Compound; Symmetry; Case; Functional; Remark; Result
GaAu2Te3; No. 9; Br(Te) (site 3 of 3), 1 out of 18; r2SCAN; -; mean density of states in a window of roughly ±0.4 eV centred on EF 0.349 states/eV per atom
wurtzite MgSe; P63mc; Si substituting for Se, 1 in 36; LDA; -; "total spin moment ms of the cell 2.004 μB; maximum local spin moment 0.404 μB"
(11-20) CdMgS2 surface; No. 160; slab thickness = 10.2 Å; r2SCAN; -; calculated band-gap energy 2.7 eV
Mn4GeS8; No. 216; -; SevenNet-0 (machine-learned potential); -; B0 50 GPa
ZrCoSi; Pnma; (100) surface, 9.6 Å film; r2SCAN; -; vacuum work function 4.8 eV
(010) Pd3HfSc2Ge3 surface; No. 38; slab thickness = 11.6 Å; PET-OMat-S (machine-learned potential); -; E_surf 1.5 J/m²
In3Sc3Y2N8; No. 115; Y(In)^{×} (site 1 of 3), 32-site supercell; TPSSh; -; "calculated width of the largest electronic gap close to EF 1.478 eV; calculated E_gap (HOMO-LUMO) 1.478 eV"
SnTaSSe3; -; Bi(Se) (next to 1 Sn and 2 Ta) in a sheet, with 16.7% bismuth; AM05; -; mean density of states in a window of roughly ±0.4 eV centred on EF 0.272 states/eV per atom
AlAuNiHf; No. 164; -; TM; doubtful: it includes the strain energy of another functional's geometry; heat of formation -0.5 eV per atom
(001) VCs2F4 surface; No. 139; slab thickness = 7.3 Å; PBEsol; "not the ground state; doubtful: the k-mesh, or the interpolation on it, may be too coarse"; magnetization M 0.4 μB per atom
monoclinic niobium(IV) telluride; No. 12; Na(Nb) (site 2 of 2), 1 out of 9; optB88-vdW; doubtful: it includes the strain energy of another functional's geometry; substitution energy E_sub 1.3 eV
(001) SnIn surface; No. 59; slab thickness = 20.1 Å; r²SCAN+SOC; -; mean density of states in a window of roughly ±0.2 eV centred on EF 0.410 states/eV per atom
WCl3Br; No. 12; -; rVV10; -; "lattice parameter a 12.03 angstrom; cell length b 6.694 angstrom; lattice constant c 8.056 angstrom"
(100) TiZr3N4 surface; No. 139; slab thickness = 6.7 Å; optB88-vdW; -; vacuum work function 2.5 eV
BaPt4Pd8; C2/m; -; HSE12; -; mean density of states in a window of roughly ±0.4 eV centred on EF 0.675 states/eV per atom
(100) Al2Ni3 surface; No. 43; slab thickness = 4.2 Å; LDA; -; mean density of states in a window of roughly ±0.2 eV centred on EF 0.908 states/eV per atom
(10-10) Rh3La2Ge surface; No. 194; slab thickness = 9.7 Å; PBEsol; -; E_surf 1.4 J/m²
Cd2ZnSe3; Imm2; Cu substituting for Cd, 1 in 10; r2SCAN; -; substitution energy E_sub 1.7 eV
(010) Al3CuSc2YGe2 surface; No. 38; slab thickness = 11.8 Å; PBEsol; -; vacuum work function 3.5 eV
AlIn4P3As2; No. 119; -; HSE06; -; "lattice parameter a 4.163 angstrom; lattice constant c 29.52 angstrom; density ρ 4.734 g/cc; average nearest-neighbor distance ⟨dNN⟩ 2.531 angstrom; average distance from In to its 4 nearest neighbors 2.570 angstrom"
Ir8Fe3; No. 12; -; PBEsol; -; "longitudinal sound speed in the polycrystalline material 5.308 km s⁻¹; speed of sound (shear waves, polycrystal) 3.094 km s⁻¹; θD^el 431.3 K"
(001) Pd2Pt4V surface; No. 12; slab thickness = 12.2 Å; r²SCAN+SOC; doubtful: it includes the strain energy of another functional's geometry; E_surf 2.0 J/m²
gallium(II) oxide (GaO); No. 44; (110) slab, slab thickness = 5.8 Å; PBEsol; -; vacuum work function 5.1 eV
Ga5Ru2Sr; No. 12; -; PET-MAD-S 1.6 (machine-learned potential); -; cell volume per atom 19 Å³ per atom